{"compound": "Cs5Br4Cl", "space_group": "Immm", "method": "r²SCAN+rVV10", "splitting of the top two valence bands [eV]": 0.00}
{"compound": "C8H9NO5S", "space_group": "P-1, triclinic", "method": "r²SCAN+rVV10 shifted to the HSE06 gap", "absorption threshold for vertical transitions at α = 1 μm⁻¹ [eV]": 3.70, "computed blueshift of the absorption onset from the bandgap [eV]": 0.10, "absorption threshold for vertical transitions at α = 10 μm⁻¹ [eV]": 3.92, "direct optical absorption coefficient α at λ = 589 nm [per μm]": 0.00, "theoretical maximum power conversion efficiency of a 0.5 μm thick solar cell from direct absorption [%]": 0.6}
{"compound": "Ba8Ag", "space_group": "I4/mmm", "method": "r²SCAN", "stiffness matrix element C11 [GPa]": 12.6, "stiffness matrix element C12 [GPa]": 6.2, "stiffness matrix element C13 [GPa]": 6.8, "stiffness matrix element C33 [GPa]": 18.4, "stiffness matrix element C44 [GPa]": 6.8, "stiffness matrix element C66 [GPa]": 7.2}
{"compound": "TlBiO2", "space_group": "C2/c", "method": "r²SCAN+rVV10 shifted to the HSE06 gap", "computed blueshift of the absorption onset from the bandgap [eV]": 1.16, "absorption threshold for vertical transitions at α = 10 μm⁻¹ [eV]": 3.49, "direct optical absorption coefficient α at λ = 589 nm [per μm]": 0.00, "theoretical maximum power conversion efficiency of a 0.5 μm thick solar cell from direct absorption [%]": 3.3}